Calculated properties

## reaction (Cp)* → cyclo[CCHCHCHCH]* + H* on Al-terminated RuAl(100) precovered with 3.7 I per nm², lateral cell area: 1.07 nm²
RPBE//rev-vdW-DF2 results
remark: not checked against measurements
reaction energy at infinite separation of the adsorbed species: 0.72 eV

## elementary step MoBr3* → MoBr2* + Br* on the Si-terminated (110) surface of Mo3Si at a preadsorbed Si coverage of 17.7 nm⁻², lateral cell area: 1.35 nm²
optB88-vdW//rev-vdW-DF2 results
remark: this method puts whole depositions too far uphill; the surface itself rearranges; an adsorbed state may be short-lived; the search may have missed a lower arrangement of the layer
reaction energy at infinite separation of the adsorbed species: -0.18 eV

## Si(111) with one H on each top Si atom, etch step (*Si)2Si(OH)2 + OH(g) → (*Si)Si(OH)3 + *Si• (OH• breaking the Si-Si back bond; once the site has reacted with 1 H2O), A = 1.15 nm² per surface cell
rev-vdW-DF2//r²SCAN+rVV10 results
remark: not checked against measurements; its electronic state is in doubt; the path was followed in a higher electronic state
reaction energy from the separated reactants to the product: -2.92 eV

## CH3NHCCH* → CH3NCCH* + H*, Al/Cu-terminated θ-CuAl2(101)
RPBE//rev-vdW-DF2 results
remark: not checked against measurements
reaction energy at infinite separation of the adsorbed species: 0.59 eV

## SiHCl3* → SiHCl2* + Cl* step on a NiSi(111) slab with Ni/Si termination and 0.6 iPr-dad per nm² already adsorbed, 1.54 nm² cell, iPr-dad: 1,4-diisopropyl-1,4-diazabutadiene
RPBE//rev-vdW-DF2 results
remark: not checked against measurements
reaction energy at infinite separation of the adsorbed species: -1.24 eV

## reaction CuO(iPr-amd)* → CuO* + iPr-amd* on Cu(111), iPr-amd: N,N'-diisopropylacetamidinate
optB88-vdW//rev-vdW-DF2 results
remark: this method puts whole depositions too far uphill
reaction energy at infinite separation of the adsorbed species: 0.80 eV

## reaction Rh(CH3C(O)CHC(CH2)O)(cod)* → Rh(cod)* + CH3C(O)CHC(CH2)O* on Rh(100), cod: 1,5-cyclooctadiene
RPBE//rev-vdW-DF2 results
remark: this method puts whole depositions too far uphill; a bond is so stretched that an adsorbate may be little more than its pieces
reaction energy at infinite separation of the adsorbed species: -0.56 eV

## fluorinated bixbyite In2O3(111), with 3.4 F per nm², ligand transfer F* + Ga(NMe2)3 → NMe2* + GaF(NMe2)2, which hands NMe2 to a top In atom (originally bonded to 3 O and 3 F), 1.78 nm² cell
r²SCAN+rVV10 results
remark: not checked against measurements; its electronic state is in doubt
reaction energy before product desorption, relative to the separated reactants: -1.28 eV

## Ge(001)-(2×1), bare except at the reaction site, reaction CH3* → CH2* + H* (decomposition of an adsorbed fragment; the group's H moves to a surface Ge atom that is bonded to its site, and its C atom bonds to a surface Ge atom that is bonded to its site) at neighbouring atoms of two dimers in one row (Ge-CH3 and Ge-H), lateral cell area of 2.56 nm²
RPBE//r²SCAN+rVV10 results
remark: not checked against measurements
reaction energy: 0.76 eV

## dissociation of adsorbed Al(CH3CH(CH2)CH3)(cyclopentadienyl) into adsorbed Al(CH3CH(CH2)CH3) and adsorbed cyclopentadienyl on the Al-terminated (100) surface of NiAl
rev-vdW-DF2 results
remark: this method puts whole depositions too far uphill; an adsorbate's ring lies on the surface, and has nearly left its metal
reaction energy at infinite separation of the adsorbed species: -1.02 eV

## elementary step Ni(PF3)3* + * → Ni(PF3)2* + PF3* on Al-terminated Ni2Al3(10-11)
RPBE//rev-vdW-DF2 results
remark: this method puts whole depositions too far uphill; an adsorbate has partly split
reaction energy at infinite separation of the adsorbed species: -1.81 eV

## CH3NCH(ads) → CH3N(ads) + CH(ads) on mixed-terminated (Co/Si) CoSi2(110)
rev-vdW-DF2 results
remark: not checked against measurements
reaction energy at infinite separation of the adsorbed species: -0.47 eV